polar o-phase (Pca21) ZrO₂ (011) film with 8 layers of metal ions and vacuum on both sides, polar direction c, 3 O → 2 N exchanges at a density of 1 per 38 Å² on each side | one-shot HSE06 on r2SCAN+rVV10 orbitals and geometries (remark: not checked against measurements; it may have no barrier to the lower form; only metastable; the k-mesh can miss a band edge) | ionisation energy (polarization's positive face): 5.14 eV | ionisation energy (polarization's negative face): 6.08 eV | electron affinity (polarization's positive face): 1.83 eV | electron affinity (polarization's negative face): 2.77 eV | calculated band gap (counting any surface states): 3.31 eV
freestanding (100)-oriented monoclinic Hf₀.₅Zr₀.₅O₂ (P21/c) thin film with a thickness of 6 cation layers, alternately stacked Hf and Zr planes, 1 × (3 O removed, 2 N put in their place) per side per 27 Å² cell | HSE06 on r2SCAN+rVV10 geometries (remark: this method missed its lab check; the k-mesh can miss a band edge) | ionisation energy (from the bulk band edge, mean of both faces): 6.54 eV
polar o-phase (Pca21) HfO₂ (011) film with 12 layers of metal ions and vacuum on both sides, polar axis [001], positive face: F⁻ added, negative face: O → F, 1 each per 37 Å² | one-shot HSE06 on r2SCAN+rVV10 orbitals and geometries (remark: this method missed its lab check; the k-mesh can miss a band edge) | ionisation energy (from the bulk band edge, polarization's positive face): 9.57 eV | ionisation energy (from the bulk band edge, polarization's negative face): 7.31 eV